Computed values

Task: estimate the rev-vdW-DF2 result for Hf(CH3O)(MeCp)2N adsorbed on Hf/N-terminated HfN(100).
Answer: internal C-O bond length of the adsorbate 1.43 angstrom and internal Hf-N bond length of the adsorbate 1.92 angstrom